DFT results

Formula, Symmetry, System, Theory, RPBE formation energy with respect to the mixture of competing phases [meV/atom]
TaS, P-6m2, compare: mixture, RPBE against the same mixture relaxed again, 271
Mn₂TiSi₄O₁₂, #2, compare: mixture, RPBE against the same mixture relaxed again, 52
Lu₅W₂N₅, #139, compare: mixture, RPBE against the same mixture relaxed again, 74
Nb4WO13, P1, compare: mixture, RPBE against the same mixture relaxed again, 80
Ca₆Zn₂As₂Se₅, #166, compare: mixture, RPBE against the same mixture relaxed again, 1
MgGe(BO₃)₂, #148, compare: mixture, RPBE against the same mixture relaxed again, 25
SrCu2O2, I41/amd, compare: mixture, RPBE against the same mixture relaxed again, -12
MgHf₄Nb₆Sn₄C₈, #10, compare: mixture, RPBE against the same mixture relaxed again, 30
Ti₄Fe₅Sb₄, #215, compare: mixture, RPBE against the same mixture relaxed again, -26
CaTi₂Nb₄N₁₀, #8, compare: mixture, RPBE against the same mixture relaxed again, 59
K₂PbHgS₄, #121, compare: mixture, RPBE against the same mixture relaxed again, 106
Ba5BeTa24O66, P1, compare: mixture, RPBE against the same mixture relaxed again, 27
NaCu6Rh9O18, P31m, compare: mixture, RPBE against the same mixture relaxed again, -2
FeCoAs, F-43m, compare: mixture, RPBE against the same mixture relaxed again, 61
W₂MoAu₂Si₅, #59, compare: mixture, RPBE against the same mixture relaxed again, 38
Ba₂₃Sr₆ZnO₃₀, #1, compare: mixture, RPBE against the same mixture relaxed again, 25